Simulation summary

mBEEF gives a neutral missing Rh atom in Fe4RhPt (F-43m) (24-atom cell, from the pure elements) a defect formation energy of 2.35 eV.
HSE06+D3(BJ) predicts that a 2D sheet of O3-cobalt(IV) oxide (4 layers) (remark: doubtful) has an electron affinity of 6.91 eV.
DFT-PBEsol gives Ir3Co5Ni2 (P3m1) a lattice constant a of 2.599 Å and a lattice constant c of 20.23 Å.
DFT-HSE06 gives Ta2Pt(101) (I4/mcm) (12.0 Å film) a density of states within about 0.2 eV of the Fermi level of 0.574 states/eV per atom.
HLE17 predicts that the (11-20) surface of Zr2N2S (P-3m1) (7.2 Å film) has an ionization potential of 5.45 eV.
SCAN gives ZrNbFe2As2 (Pmn2_1) a computed band gap of 0.00 eV.
DFT-PBEsol gives Mn3Fe2Co (Cmm2) a lattice constant a of 2.726 Å, a lattice constant b of 3.937 Å, a lattice constant c of 11.93 Å, a density of 8.702 g/cm³, a mean distance to the nearest neighbour of 2.386 Å and a shortest distance between two atoms of 2.368 Å.
vdW-DF3-opt2 gives Ga at the Hg position (site 1 of 2) in MgHg2Zn2Te5 (R3m) (1 in 8) (remark: doubtful: it includes the strain energy of another functional's geometry) a substitution energy of 0.05 eV.